DFT results

Mo2RhCo (space group P4/mmm)
functional: DFT-PBEsol
density of electronic states g(E) within roughly 0.2 eV on either side of the Fermi level: 0.567 states/eV per atom
average electron speed at the Fermi level: 5.846 10⁵ m/s
VRH shear modulus G: 145.2 GPa
Young's modulus (Voigt–Reuss–Hill average): 373.1 GPa
elastic tensor component C11: 394.9 GPa
elastic tensor component C12: 265.7 GPa

Ga2B6N5P3 (space group P3m1)
functional: TASK
effective mass of electrons: 0.35 m₀